cubic AlC₂InLa₆ (Fm-3m, cubic) by r2SCAN -> density of states within about 0.4 eV of the Fermi level 0.659 states/eV per atom, highest zone-centre vibration of the computed cell 390.2 cm⁻¹
orthorhombic CrHfN₃Nb (Imm2, orthorhombic) by HSE06 -> density of states within about 0.4 eV of the Fermi level 0.280 states/eV per atom, spin polarisation near the Fermi level 13.29 %, largest spin moment on one atom 2.829 μB